Simulation summary

Ag and Ba on each other's sites in BaAgSeF (space group P4/nmm) (charge: 0) was studied in r2SCAN, where its swap energy ΔE_swap for two nearby atoms equals 3.93 eV. Within r2SCAN, Bi and La on each other's sites in La₃BiO₆ (space group R3̄) (charge: 0) is found to have a swap energy ΔE_swap for two nearby atoms of 0.08 eV. Within r2SCAN+rVV10, As and Hg on each other's sites in K₄HgAs₂ (space group R3̄m) (charge: 0) is found to have a swap energy ΔE_swap for two nearby atoms of 0.98 eV. O and W on each other's sites in WO₃ (space group P4̄2₁m) (charge: 0) was studied in r2SCAN (remark: ends as another defect, in which an exchanged atom lies far from the site that it was given), where its swap energy ΔE_swap for two nearby atoms equals 9.76 eV. Within r2SCAN, As and Te on each other's sites in TiAsTe (space group Immm) (charge: 0) is found to have a swap energy ΔE_swap for two nearby atoms of 0.97 eV. Within r2SCAN, Mg and Zn on each other's sites in ordered Mg₀.₅Zn₀.₅S (space group P4̄m2) (charge: 0) is found to have a swap energy ΔE_swap for two nearby atoms of -0.05 eV. Gd and Ni on each other's sites in GdNiO₃ (space group Pnma) (charge: 0) was studied in r2SCAN+U, where its swap energy ΔE_swap for two nearby atoms equals 3.50 eV. Within r2SCAN, Ag and Pd on each other's sites in CaPd₂Ag₁₀ (space group Fmmm) (charge: 0) is found to have a swap energy ΔE_swap for two nearby atoms of -0.08 eV. Co and Pd on each other's sites in Co₈PdS₈ (space group Fm3̄m) (charge: 0) was studied in r2SCAN, where its swap energy ΔE_swap for two nearby atoms equals 0.70 eV. Si and Ti on each other's sites in Y₄TiSi₂O₉F₆ (space group Cmcm) (charge: 0) was studied in r2SCAN, where its swap energy ΔE_swap for two nearby atoms equals 1.15 eV. Al and Hf on each other's sites in Hf₄Al₃ (space group P6/mmm) (charge: 0) was studied in r2SCAN, where its swap energy ΔE_swap for two nearby atoms equals 2.72 eV. Ag and Hg on each other's sites in Ag₂HgGeS₄ (space group Pc) (charge: 0) was studied in r2SCAN, where its swap energy ΔE_swap for two nearby atoms equals 0.18 eV. Within r2SCAN, Pt and Sc on each other's sites in Pt2Sc2O7 (space group Fd-3m) (charge: 0) is found to have a swap energy ΔE_swap for two nearby atoms of 2.80 eV. Within r2SCAN, Ga and Sb on each other's sites in Ba₄GaSbO₈ (space group Cmmm) (charge: 0) is found to have a swap energy ΔE_swap for two nearby atoms of 0.52 eV. Within r2SCAN, Gd and Zn on each other's sites in Gd2ZnO4 (space group C2/m) (charge: 0) is found to have a swap energy ΔE_swap for two nearby atoms of 1.98 eV. Within r2SCAN, Al and Fe on each other's sites in Fe₃Al₂Ge (space group P6₃/mmc) (charge: 0) is found to have a swap energy ΔE_swap for two nearby atoms of 0.96 eV. Within r2SCAN, Ag and Pd on each other's sites in ScPd₂Ag (space group P4/mmm) (charge: 0) is found to have a swap energy ΔE_swap for two nearby atoms of 0.18 eV. Within r2SCAN+rVV10, Te and Zn on each other's sites in Zn4TeSe3 (space group R3m) (charge: 0) is found to have a swap energy ΔE_swap for two nearby atoms of 4.47 eV. Within r2SCAN, Fe and Li on each other's sites in Li₃FeN₂ (space group Ibam) (charge: 0) is found to have a swap energy ΔE_swap for two nearby atoms of 1.15 eV. Within r2SCAN+rVV10, Ge and Te on each other's sites in Sc₄GeTe₄ (space group C2/m) (charge: 0) is found to have a swap energy ΔE_swap for two nearby atoms of 1.11 eV. B and In on each other's sites in Ag₂InBSe₄ (space group I4̄) (charge: 0) was studied in r2SCAN, where its swap energy ΔE_swap for two nearby atoms equals 0.74 eV. Within r2SCAN, Cu and Sr on each other's sites in SrCu2O4 (space group I41/a) (charge: 0) is found to have a swap energy ΔE_swap for two nearby atoms of 5.10 eV. Within r2SCAN, Ni and Si on each other's sites in BaNi₂Si₂ (space group Cmcm) (charge: 0) is found to have a swap energy ΔE_swap for two nearby atoms of 2.38 eV. Pt and Zn on each other's sites in Sr2Pt3ZnSi4 (space group P-4m2) (charge: 0) was studied in r2SCAN, where its swap energy ΔE_swap for two nearby atoms equals -0.26 eV.